PBEsol+D3(BJ) run on Mg6S3Te2Se(10-10) (P31m), d_slab = 19.2 Å finished: calculated direct band gap = 2.249 eV
HSE06 run on SnSiO4(010) (Cmmm), d_slab = 12.9 Å finished: calculated direct band gap = 3.190 eV
PBE0@PBE run on NaH (Fm-3m) finished: calculated direct band gap = 6.452 eV
LDA run on WSeTe (P63mc), 2D sheet, 3 monolayers finished: calculated direct band gap = 0.187 eV